First-principles data

[r²SCAN+U] LiSrCoF6 (space group P21/c): electron DOS effective mass = 38 m0, CB effective density of states at room temperature = 5.9e+21 cm⁻³, separation between the lowest conduction band and the next one of the same spin = 0.00 eV, valence band DOS mass = 22 m0, effective density of states in the valence band at room temperature = 2.7e+21 cm⁻³, energy offset ΔE to the next same-spin valence band = 0.00 eV